Computed values

DFT (r2SCAN) gives CdHgMg4S2Te3Se [Cm] (1 + 1 superlattice) a me* of 0.15 m_0.